Computed values

Calculations on the reaction HI* → H* + I* on Ru(0001) precovered with 2.9 CH2CHCH2 per nm² (1.02 nm² cell) with rev-vdW-DF2 yield a stretched I-H bond length in the TS geometry (bond breaking) of 1.84 Å, a modulus of the imaginary harmonic frequency of the transition structure on a rigid slab of 574 cm⁻¹, a net charge on the adsorbate at the saddle point (Bader partitioning) of -0.07 e and a change in forward activation energy on including zero-point energy of -0.03 eV.